According to PBEsol, the (10-10) surface plane of trigonal Fe₂CoNi₃ [P-3m1] (8.5 Å film) has a work function φ of 4.7 eV.
According to PET-OMat-S (machine-learned potential), tetragonal ordered Hf₂.₅Ti₀.₅Rh₂ [P4/mmm] has a heat of formation of -0.7 eV per atom.